According to r²SCAN, a-In-Ga-O (In:Ga = 1:2) containing an O_i defect (at a site where it rests at charge 0 as a peroxide ion, with O bonded to Ga at 1.82 Å, and O bonded to Ga at 1.81 Å, Ga at 2.22 Å) (remark: a learned potential made the glass; not checked against measurements, and a related check on crystals missed; a single hole may be bound too weakly; one site in one model; includes a lasting rearrangement of the glass; a lower form of another sort isn't counted) has a transition level below conduction band (0/-1) of 0.80 eV and a transition level above valence band (0/-1) of 0.97 eV.
At the r²SCAN level, interstitial oxygen in amorphous InGaZnO4 quenched at 270 K/ps (at a site where it rests at charge 0 as a peroxide ion, with O bonded to Ga at 1.98 Å, Ga at 2.12 Å, and O bonded to In at 2.09 Å, In at 2.22 Å) (remark: a learned potential made the glass; not checked against measurements, and a related check on crystals missed; a single hole may be bound too weakly; one site in one model; a lower form of another sort isn't counted) shows a transition level below conduction band (0/-1) of 0.80 eV and a transition level above valence band (0/-1) of 0.44 eV.
According to HSE, substitutional N on the O site in amorphous In-Ga-O (In:Ga = 1:5) (O site originally coordinated by three Ga atoms at 1.84, 1.90 and 1.98 Å) (remark: a learned potential made the glass; not checked against measurements, and a related check on crystals missed; a single hole may be bound too weakly; one site in one model; includes a lasting rearrangement of the glass) has a transition level below conduction band (0/-1) of 1.18 eV and a transition level above valence band (0/-1) of 2.01 eV.
According to HISS, N on O's site in amorphous Ga-Zn oxide (Ga:Zn = 1:1) (at an O site originally bonded to Ga at 1.89 Å, Zn at 1.94 Å, Zn at 1.97 Å, Zn at 2.05 Å) (remark: a learned potential made the glass; not checked against measurements, and a related check on crystals missed; a single hole may be bound too weakly; one site in one model) has a transition level below conduction band (+1/0) of 1.94 eV, a transition level below conduction band (0/-1) of 2.01 eV, a transition level above valence band (+1/0) of 1.93 eV and a transition level above valence band (0/-1) of 1.85 eV.
At the r²SCAN level, N on O's site in amorphous In-Ga-Zn oxide (In:Ga:Zn = 1:2:1) (at an O site originally bonded to Ga at 1.88 Å, Zn at 2.03 Å, Zn at 2.12 Å, In at 2.32 Å) (remark: a learned potential made the glass; not checked against measurements, and a related check on crystals missed; the RPA puts such levels lower in energy; one site in one model) shows a transition level below conduction band (+1/-1) of 1.22 eV.
According to r²SCAN, a-Ga-Zn-O (Ga:Zn = 2:1) containing an O_i defect (at a site where it rests at charge 0 as a peroxide ion, with O bonded to Ga at 1.89 Å, Zn at 2.10 Å, and O bonded to Ga at 1.95 Å, Zn at 2.16 Å, Zn at 2.22 Å) (remark: a learned potential made the glass; not checked against measurements, and a related check on crystals missed; a single hole may be bound too weakly; one site in one model; includes a lasting rearrangement of the glass) has a transition level below conduction band (0/-1) of 1.10 eV, a transition level below conduction band (-1/-2) of 1.85 eV, a transition level above valence band (0/-1) of 0.95 eV and a transition level above valence band (-1/-2) of 0.20 eV.
According to HSE, interstitial molecular O2 in amorphous indium gallium oxide (In:Ga = 3:1) (void-adjacent site where it sits as triplet O2 in charge state 0, neither O bonded to a metal) (remark: a learned potential made the glass; not checked against measurements, and a related check on crystals missed; one site in one model) has a transition level below conduction band (0/-2) of 0.36 eV, a transition level below conduction band (0/-1) of 0.62 eV and a transition level below conduction band (-1/-2) of 0.10 eV.
According to HSE06 (relaxed in HSE06), interstitial oxygen in amorphous indium gallium zinc oxide (In:Ga:Zn = 2:3:1) (site mean) (remark: a learned potential made the glass; not checked against measurements, and a related check on crystals missed) has a transition level below conduction band (0/-1) of 0.76 eV, a transition level below conduction band (-1/-2) of 1.51 eV, a transition level above valence band (0/-2) of 1.59 eV, a transition level above valence band (0/-1) of 1.98 eV and a transition level above valence band (-1/-2) of 1.21 eV.